First-principles data

Hf₂ZrN (Immm), on the lattice of Hf2TiN
functional: DFT (PBEsol)
electron-phonon coupling strength λ: 0.469
electron MFP at 300 K: 4.784 nm

Sr₄CaCdO₆ (C2/m)
functional: SevenNet-0 (machine-learned potential)
compression modulus: 89 GPa